DFT results

copper (Cu) (Fm-3m), adsorbed O* on the (111) facet, unreconstructed, with the B step (close-packed, with a triangular microfacet), on the vicinal (332) surface with terraces 11.7 Å wide, one O per 7.6 Å of step, with O at the step, in an fcc hollow, bonded to 2 Cu of the step's edge and 1 Cu of the terrace / PBEsol (remark: converged only to about 0.04 eV) / change in the work function from the clean surface's 0.38 eV
dissociation of adsorbed SiBrCl3 into SiCl3* and Br* on Si-terminated Mo5Si3(110) / harmonic transition-state theory on r2SCAN+rVV10//rev-vdW-DF2 (remark: the same calculation in rev-vdW-DF2 missed its lab check on barriers; DFT didn't follow the whole path) / log10 of the forward rate constant in s⁻¹ (200 °C) 7.2 / log10 of the forward rate constant in s⁻¹ (300 °C) 8.1 / log10 of the forward rate constant in s⁻¹ (400 °C) 8.8 / log10 of the backward rate constant in s⁻¹ (300 °C, per site at unit coverages) -6.9 / log10 of the reaction probability per collision from the gas (300 °C) -4.7
gas-phase reaction Rh(C5Me5)(CO)2 + NH3 → Rh(NH2)(CO)2 + C5Me5H / CCSD(T)//PBE0-D3(BJ) (remark: not checked against measurements) / reaction enthalpy at 298 K 198.1 kJ/mol
amorphous-state GaF3, reaction Ga* + F* + HCl(g) → GaCl* + HF(g) at a top Ga atom (originally bonded to 5 F), 1.39 nm² cell / ωB97M-V//r2SCAN+rVV10 (remark: not checked against measurements; one site of one small amorphous model) / reaction energy of the ligand's uptake -0.40 eV
2H-MoSe2:Nb (P63/mmc, [Nb] = 3.2×10²⁰ cm⁻³, 2% of Mo sites), bulk layered crystal, periodic array of neutral dopants, at the undoped r2SCAN+rVV10 lattice, no spin-orbit coupling / r2SCAN on r2SCAN+rVV10 geometries (remark: not checked against measurements) / shift of the valence band edge on doping (aligned at the host's cores) 0.037 eV / spectral weight kept by the valence band edge 97 % / share of the valence band edge on Nb 2.1 % / shift of the conduction band edge on doping (aligned at the host's cores) 0.017 eV / spectral weight kept by the conduction band edge 99 % / share of the conduction band edge on Nb 0.3 %
wurtzite GaN with 8.33% B on the cation sublattice, (0001) film at -2% biaxial strain, one quasi-random Ga44B4N48 cell / r2SCAN+rVV10 / effective coordination number of Ga 4.0 / mean bond length of Ga 1.919 Å / effective coordination number of B 3.9 / mean bond length of B 1.628 Å / effective coordination number of N 3.7 / mean bond length of N 1.869 Å
reaction Hdmpd* → dmpd* + H* on Ru(0001), Hdmpd: 2,4-dimethyl-1,3-pentadiene, dmpd: 2,4-dimethylpentadienyl / rev-vdW-DF2 (remark: this method missed its lab check) / activation barrier from the adsorbed reactant 0.43 eV / energy of the transition state relative to the gas-phase reactant -2.10 eV
amorphous In-Ga-Zn-O (In:Ga:Zn = 5:1:3), O atom (neighbours Zn at 1.95 Å (which has 4 O), Zn at 1.96 Å (4 O), Zn at 2.04 Å (5 O), In at 2.32 Å (5 O); 3.3 Å from the defect) at an O vacancy (charge +1; the missing O was bonded to 2 In, 1 Ga and 1 Zn; nearest metals In at 2.1 Å, Zn at 2.3 Å, In at 2.6 Å, In at 3.2 Å and Ga at 3.2 Å) / r2SCAN (remark: not checked against measurements; a learned potential made the glass; it may ionize in a larger cell; this form is never the stable one in HSE06) / isotropic ¹⁷O hyperfine coupling -68.0 MHz / principal ¹⁷O hyperfine value (smallest in size) -55.2 MHz / principal ¹⁷O hyperfine value (middle in size) -55.4 MHz / principal ¹⁷O hyperfine value (largest in size) -93.4 MHz
glassy InGaZnO4, O atom (bonded to 2 In and 1 Ga at 1.85 to 2.22 Å), defect-free, quenched sample 8 / r2SCAN with semicore states (remark: such values missed their lab check; a learned potential made the glass) / quadrupole coupling C_Q of ¹⁷O 5.15 MHz
Ga-site Al with added F close to the a-Al2O3/a-InGaZnO4 interface, 0.4 Å into the amorphous InGaZnO4 from interface 1 / HSE06 (remark: one site in one model; the glass itself may hold the carrier; includes a wider rearrangement of the stack; this method missed its lab check) / transition level above valence band of amorphous InGaZnO4 (+2/-1) 1.72 eV
fluorinated In2O3(111) in the bixbyite structure, with 3.4 bridging F nm⁻², after replacing 0.6 O nm⁻² by 2 F each, 1.78 nm² cell / HSE06//r2SCAN+rVV10 / highest occupied level of the slab's upper half (relative to vacuum) -7.98 eV / lowest unoccupied level of the slab's upper half (relative to vacuum) -5.24 eV
monoclinic ZrO2 of space group P21/c with a cation-site Ce fraction of 12.5%, dopants filling adjacent cation planes in sequence normal to the polar phase's b axis, stress-free, Zr28Ce4O64 cell / r2SCAN+rVV10 (remark: not checked against measurements) / energy relative to the polar Pca21 phase -6.6 meV per formula unit
an intermediate of the gas-phase oxidative addition Ru(CH2CHCH2)2 + H2 → RuH2(CH2CHCH2)2, singlet, with both the old and the new bonds / PW6B95-D3(BJ)//ωB97X-D3(BJ) (remark: not checked against measurements) / enthalpy at 298 K relative to the separated reactants -58.3 kJ/mol
gaseous Ti(NH2)(NMe2)2⁻, triplet, anion of: amidobis(dimethylamido)titanium / ωB97X-D3(BJ) (remark: a ground state's spin is unsure; the ion is at best metastable) / shortest Ti-N distance (center to ligand) 1.995 Å / longest Ti-N distance (center to ligand) 2.006 Å / smallest N-Ti-N angle 106 degrees / largest N-Ti-N angle 124 degrees
SiClOC(CH3)(CHC(CH3)(O))* → acac* + SiCl* on Co/Si-terminated CoSi(100), acac: acetylacetonate / optB88-vdW//rev-vdW-DF2 (remark: not checked against measurements) / reaction energy (each species adsorbed separately) 0.36 eV
transition state of the gas-phase reaction MoH2Cp2 + Si(O)(OSiH3)2 → MoH(OSiH(OSiH3)2)Cp2, singlet path; second reactant: a molecular model of a silanone, which is an Si=O; surface modeled: silica / ωB97X-D3(BJ) / Mo-H distance (breaking bond) 2.28 Å / Mo-H Mayer bond order (breaking bond) 0.23 / Mo-O distance (forming bond) 2.75 Å / Mo-O Mayer bond order (forming bond) 0.23 / Si-H distance (forming bond) 1.52 Å / Si-H Mayer bond order (forming bond) 0.73
Cl/β-Si3N4(10-10) (3.0 adatoms per nm² on the initially bare surface), reaction HCl(g) → Cl(surface) + 1/2 H2(g), 1.32 nm² cell / HSE06//r2SCAN+rVV10 (remark: not checked against measurements; a rebuilt layer, which a real surface needn't reach) / mean reaction energy (from zero up to this coverage) -2.09 eV
glassy Ga2O3, Ga atom (neighbours O at 1.85, 1.90, 1.98 and 2.24 Å; nearest metal Ga at 3.00 Å; 1.95 Å from the defect) with the most spin in its sphere at an O vacancy (charge +1; the missing O was bonded to 3 Ga; nearest metals Ga at 1.7 Å, Ga at 2.0 Å, Ga at 2.3 Å, Ga at 3.3 Å and Ga at 3.3 Å) / r2SCAN (remark: not checked against measurements; a learned potential made the glass; this method's Ga and In couplings were 30 to 70% too small in two measured radicals; the isotropic part lacks core polarization; this form is never the stable one in HSE06) / isotropic ⁶⁹Ga hyperfine coupling 1581 MHz / principal ⁶⁹Ga hyperfine value (smallest in size) 1521 MHz / principal ⁶⁹Ga hyperfine value (middle in size) 1524 MHz / principal ⁶⁹Ga hyperfine value (largest in size) 1699 MHz
dissociation of adsorbed CHCC into CCC* and H* on Si-terminated NbSi2(10-12) / optB88-vdW//rev-vdW-DF2 (remark: not checked against measurements; the surface itself rearranges) / reaction energy (each species adsorbed separately) 0.19 eV
amorphous SiO2 with 4.1 OH per nm², reaction O-H* + (O)2Zr(NMe2)2* → (O)3Zr(NMe2)* + HNMe2 (later ligand exchange; following O-H* + Zr(NMe2)4 → O-Zr(NMe2)3* + HNMe2 and then O-H* + O-Zr(NMe2)3* → (O)2Zr(NMe2)2* + HNMe2; the grafted Zr is bonded to two O of the surface), 1.45 nm² cell / r2SCAN+rVV10 (remark: this method missed its lab check on barriers; may be largely strain; no saddle was found; one patch of a glass that a learned potential made) / activation barrier (from the start of the path) 0.00 eV / overall barrier (largest rise from any state to a later one, desorption included) 1.05 eV
the gas-phase reaction TaCl4(NHiPr) → TaHCl4 + HN=CMe2 / r2SCAN-D4//PBE0-D3(BJ) (remark: not checked against measurements; the saddle lies below the separated products) / activation enthalpy at 298 K (one step) 148.2 kJ/mol
interstitial O near the interface of amorphous HfO2 on amorphous InGaZn4O7, 1.9 Å into the amorphous HfO2 from interface 1, bonded to 2 Hf + 1 O at charge +2, bonded to 4 Hf at charge -2 / HSE06 (remark: one site in one model; this method missed its lab check) / effective correlation energy U (charge 0) 0.98 eV / effective correlation energy U (charge -1) -0.72 eV
amorphous In-Ga-Zn-O (In:Ga:Zn = 2:1:1), 18 Zn atoms, defect-free, quenched sample 3 / HSE06 on r2SCAN geometries (remark: such values missed their lab check; a learned potential made the glass) / mean size of the quadrupole coupling C_Q of ⁶⁷Zn (over all) 23.3 MHz / mean size of the quadrupole coupling C_Q of ⁶⁷Zn (over the 15 bonded to 4 O) 21.3 MHz
amorphous indium zinc oxide with an atomic In:Zn ratio of 1:3, In atom (bonded to 6 O at 2.12 to 2.30 Å) (the lower in coupling of 2 such), defect-free, quenched sample 3 / HSE06 on r2SCAN geometries (remark: such values missed their lab check, which had only other elements; a learned potential made the glass) / quadrupole coupling C_Q of ¹¹⁵In -76 MHz
platinum (Pt) (Fm-3m), adsorbed H* on the (111) facet, unreconstructed, with the A step (close-packed, with a square microfacet), on the vicinal (557) surface with terraces 13.6 Å wide, one H per 8.3 Å of step, with H in the terrace's middle, bonded to 1 Pt of the terrace / PBEsol / height above the unrelaxed terrace 1.66 Å / shortest H-Pt distance 1.55 Å
4H-silicon carbide, Be_C defect, on the quasi-cubic site of C, net spin 1 μB at charge +3 and 0 μB at charge +2 / r2SCAN (remark: it has rearranged away from the named sites; a lower electronic state was found; such values missed their lab check) / relaxation energy (charge +3, from the geometry of charge +2) 0.62 eV / Huang Rhys factor (charge +3, from the geometry of charge +2) 16 / effective phonon energy (charge +3, along the +3/+2 configuration coordinate) 35 meV / relaxation energy (charge +2, from the geometry of charge +3) 0.64 eV / Huang Rhys factor (charge +2, from the geometry of charge +3) 14 / effective phonon energy (charge +2, along the +3/+2 configuration coordinate) 41 meV
a Si vacancy near the interface of SiO2 on 4H-SiC(11-20), 2.2 Å into the 4H-SiC from interface 2, at a site bonded to 4 C / r2SCAN (remark: one site in one model; the defect moves or rebonds away from this site; includes a wider rearrangement of the stack; the same calculation in HSE06 missed its lab check) / transition level above valence band of 4H-SiC (+2/+1) 0.82 eV / transition level above valence band of 4H-SiC (+1/-1) 1.85 eV
clean Co(0001) surface, tetrakis(dimethylamido)molybdenum adsorbed, 0.84 nm² cell, gas at 10 Pa / transition-state theory on r2SCAN+rVV10 (remark: crowded by its periodic images) / log10 of the equilibrium fractional coverage by the intact molecule, ignoring reactions (250 °C) 0.0
gas-phase dissociative electron attachment e⁻ + Me2O → CH2OMe⁻ (rearranged) + H, parent molecule: dimethyl ether / r2SCAN-D4//ωB97X-D3(BJ) (remark: not checked against measurements) / thermochemical threshold energy at 0 K 2.15 eV
gaseous ZrI4⁻, doublet, anion of: zirconium tetraiodide / ωB97X-D3(BJ) / zero-point energy 0.065 eV / lowest harmonic wavenumber 23 cm-1 / highest harmonic wavenumber 246 cm-1
polar orthorhombic (Pca21) ZrO2 with Y on 3.12% of the cation sites and F on 1.56% of the anion sites, stress-free, one quasi-random Zr31YO63F cell / HSE06 / mean static permittivity (at fixed strain) 24.5 / static permittivity along the long axis a (at fixed strain) 20.8 / static permittivity along b (at fixed strain) 26.4 / static permittivity along the polar axis c (at fixed strain) 26.4
gas-phase dissociative ionization e⁻ + ZnEt2(thf) → ZnEt(thf) + C2H5⁺ + 2 e⁻, thf: tetrahydrofuran / r2SCAN-D4//ωB97X-D3(BJ) (remark: not checked against measurements) / thermochemical threshold energy at 0 K 10.94 eV